crystal & space group & method & main component V$_{zz}$ of the EFG tensor at Na [×10²¹ V/m²] & η of the EFG at Na & modulus of the sodium nuclear quadrupole coupling e²Qq/h [MHz] & highest ν$_{NQR}$(Na) [MHz] & main component V$_{zz}$ of the EFG tensor at Sr [×10²¹ V/m²] & η of the EFG at Sr \\
\hline
SrNa$_2$Br$_2$Cl$_2$ & C2/m, no. 12 & r2SCAN+rVV10 & -0.35 & 0.83 & 0.887 & 0.492 & -3.60 & 0.71 \\